Computed values

1. C20H20N4O6S2 (P-1): r²SCAN+rVV10 calculated electronic band gap 3.10 eV
2. manganese scandium indium bromide MnScInBr6 (P312, no. 149): HSE06 calculated electronic band gap 2.98 eV
3. cerium neptunium hafnium nitride Ce2NpHfN4 (P2/m, no. 10): HSE06 calculated electronic band gap 0.00 eV
4. calcium scandium neptunium nitride Ca3Sc2NpN6 (C2/m, no. 12): HSE06 calculated electronic band gap 2.74 eV
5. C10H13ClO2 (P21): HSE06 calculated electronic band gap 4.69 eV
6. HgGaAlS4 (I-4): HSE06 calculated electronic band gap 3.00 eV
7. sodium thallium magnesium bromide NaTlMgBr4 (P21/m, no. 11): r²SCAN+rVV10 calculated electronic band gap 4.32 eV
8. C13H13ClN2O (P-1, no. 2): HSE06 calculated electronic band gap 2.64 eV
9. pseudolyonsite (V2Cu3O8): HSE06 calculated electronic band gap 3.27 eV [lab value: V2Cu3O8 (phase not stated): band gap 2.28 eV (hydrothermal synthesis with PVP)]
10. TlInSn2Br6 (R3): HSE06 calculated electronic band gap 3.30 eV
11. francium thallium cerium fluoride Fr2TlCeF6 (Fm-3m, no. 225): HSE06 calculated electronic band gap 3.76 eV
12. NaLi2TiCl6 (P1): HSE06 calculated electronic band gap 2.74 eV
13. sodium tin selenide Na4SnSe4 (P-421c, no. 114): HSE06 calculated electronic band gap 2.47 eV [lab value: Na4SnSe4 (tetragonal): band gap 2.17 eV (single crystal)]
14. serrabrancaite (MnPO4·H2O): HSE06 calculated electronic band gap 3.83 eV
15. PdCs2BrCl3 (Amm2, no. 38): HSE06 calculated electronic band gap 3.09 eV
16. thallium zinc bromide Tl3ZnBr5 (I4/mcm, no. 140): HSE06 calculated electronic band gap 3.69 eV